compound & symmetry & case & theory & remark & result \\
\hline
low-cristobalite GaPO$_4$ & - & - & LDA & doubtful & hole eff. mass (directional harmonic avg.) 3.284 m₀ \\
marcasite-type OsP2 & Pnnm & - & PBEsol & doubtful & hole eff. mass (directional harmonic avg.) 0.975 m₀ \\
LaScAg$_2$O$_4$ & No. 10 & 1/1 superlattice & r2SCAN & doubtful & hole eff. mass (directional harmonic avg.) 0.940 m₀ \\
SrCaH$_4$ & No. 123 & 1/1 superlattice & r²SCAN+D3(BJ) & - & hole eff. mass (directional harmonic avg.) 0.321 m₀; G$_{Hill}$ 29.51 GPa; E$_{Hill}$ 71.52 GPa; polycrystalline Poisson's ratio ν (Hill average) 0.212; speed of sound (longitudinal, polycrystalline) 5.711 km/s; isotropic aggregate V$_S$ 3.453 km/s \\
Zr$_2$GeSiO$_8$ & No. 82 & - & rSCAN & - & hole eff. mass (directional harmonic avg.) 1.558 m₀ \\
SrBaHfSnO$_6$ & No. 99 & 1/1 superlattice & MS2 & - & hole eff. mass (directional harmonic avg.) 1.401 m₀ \\
AlB2P2As & I-4m2 & - & PBEsol & - & hole eff. mass (directional harmonic avg.) 0.280 m₀ \\
NaAgSe & P4/mmm & 2 + 2 superlattice & r2SCAN & - & hole eff. mass (directional harmonic avg.) 0.383 m₀ \\
MgZnS$_2$ & No. 156 & - & mBJ & - & hole eff. mass (directional harmonic avg.) 0.700 m₀ \\
Y$_2$TaNbO$_8$ & No. 115 & 1/1 superlattice & PBEsol & - & hole eff. mass (directional harmonic avg.) 2.831 m₀ \\
ZrSnS$_2$Se$_2$ & No. 156 & - & rev-vdW-DF2 & - & hole eff. mass (directional harmonic avg.) 0.607 m₀ \\
Li4TeSeO6 & P1 & 1 + 1 superlattice & LDA & doubtful & hole eff. mass (directional harmonic avg.) 2.493 m₀ \\
BaSrTi2O6 & P4/mmm & 2 + 2 superlattice & PBE & doubtful & hole eff. mass (directional harmonic avg.) 1.266 m₀ \\
NaAuO & No. 67 & - & AM05 & doubtful & hole eff. mass (directional harmonic avg.) 1.574 m₀ \\
FeSeS & P2/m & 1 + 1 superlattice & PBEsol & - & hole eff. mass (directional harmonic avg.) 0.688 m₀; G$_{Hill}$ 112.9 GPa; E$_{Hill}$ 270.5 GPa; highest Γ-point phonon frequency of the simulation cell 415.5 cm^-1; polycrystalline Poisson's ratio ν (Hill average) 0.198; speed of sound (longitudinal, polycrystalline) 6.873 km/s \\
tausonite (SrTiO$_3$) & - & - & PBEsol & doubtful & hole eff. mass (directional harmonic avg.) 1.126 m₀ \\
In2GaAlAs2P2 & Pmm2 & 1 + 1 superlattice & GLLB-SC & - & hole eff. mass (directional harmonic avg.) 0.201 m₀ \\
Zn$_2$SeS & No. 156 & 2/2 superlattice & GLLB-SC & - & hole eff. mass (directional harmonic avg.) 0.391 m₀ \\
Ba2CuO2Br & R-3m & - & PBE+D3(BJ) & doubtful & hole eff. mass (directional harmonic avg.) 4.375 m₀ \\
Ba$_2$F$_2$BrCl & No. 11 & 2/2 superlattice & PBEsol & - & hole eff. mass (directional harmonic avg.) 1.701 m₀; G$_{Hill}$ 19.85 GPa; E$_{Hill}$ 52.00 GPa; polycrystalline Poisson's ratio ν (Hill average) 0.310; speed of sound (longitudinal, polycrystalline) 3.776 km/s; isotropic aggregate V$_S$ 1.983 km/s \\
half-Heusler TiNiGe & F-43m & - & RPBE & - & hole eff. mass (directional harmonic avg.) 0.864 m₀ \\
trigonal Ga₄InAlP₆ & P3m1 & 1 + 1 superlattice & PBEsol & - & hole eff. mass (directional harmonic avg.) 0.299 m₀ \\
WSeS & No. 187 & 2/2 superlattice & GLLB-SC & - & hole eff. mass (directional harmonic avg.) 0.730 m₀ \\
WMoS$_2$Te$_2$ & No. 156 & - & PBE+rVV10L & - & hole eff. mass (directional harmonic avg.) 0.971 m₀ \\